{"compound": "Ti4C3N", "space_group": "R-3m", "system": "(11-20) surface, 7.6 Å film", "method": "DFT-PBEsol", "surface energy per unit area [J/m²]": 3.7}
{"compound": "Ga5P4As(11-20) surface", "space_group": "R3m, No. 160", "system": "3.9 Å thick", "method": "PET-OMAD-S+D3(BJ) (machine-learned potential)", "surface energy per unit area [J/m²]": 0.9}
{"compound": "MoGeSi(110) surface", "space_group": "I4mm, No. 107", "system": "11.5 Å thick", "method": "PET-OMAD-S (machine-learned potential)", "surface energy per unit area [J/m²]": 1.9}
{"compound": "copper(I) sulfide(001) surface", "space_group": "P43212, No. 96", "system": "13.0 Å thick", "method": "PET-OMAD-S (machine-learned potential)", "surface energy per unit area [J/m²]": 0.6}
{"compound": "tetragonal strontium titanate(100) surface", "system": "8.3 Å thick", "method": "r2SCAN+D3(BJ)-ATM", "surface energy per unit area [J/m²]": 1.4}
{"compound": "CdHgZn2S4", "space_group": "Cm", "system": "(010) surface, 7.9 Å film", "method": "DFT-PBE", "remark": "doubtful: it includes the strain energy of another functional's geometry", "surface energy per unit area [J/m²]": 0.3}
{"compound": "gamma′-TiCo3(111) surface", "system": "8.2 Å thick", "method": "DFT-PBE", "remark": "doubtful: it includes the strain energy of another functional's geometry", "surface energy per unit area [J/m²]": 2.3}
{"compound": "Mg2STe", "space_group": "P3m1", "system": "(11-20) surface, 4.3 Å film", "method": "DFT (LDA)", "remark": "doubtful: it includes the strain energy of another functional's geometry", "surface energy per unit area [J/m²]": 0.4}
{"compound": "cadmium(001) surface", "space_group": "I4/mmm, No. 139", "system": "10.1 Å thick", "method": "DFT-PBEsol", "surface energy per unit area [J/m²]": 0.9, "experiment": "Cd (phase not stated): mean surface energy = 0.675 J/m² (563 to 573 K)"}
{"compound": "beta-thorium tetrachloride(110) surface", "system": "17.9 Å thick", "method": "rev-vdW-DF2", "remark": "doubtful: it includes the strain energy of another functional's geometry", "surface energy per unit area [J/m²]": 0.4}
{"compound": "HfTiO4", "space_group": "C2", "system": "(100) surface, 9.7 Å film", "method": "DFT-PBEsol", "surface energy per unit area [J/m²]": 1.1}
{"compound": "K", "space_group": "Im-3m", "system": "(111) surface, 16.8 Å film", "method": "DFT-r2SCAN", "remark": "doubtful: it includes the strain energy of another functional's geometry", "surface energy per unit area [J/m²]": 0.1, "experiment": "K (Im-3m): mean surface energy = 0.12 J/m²"}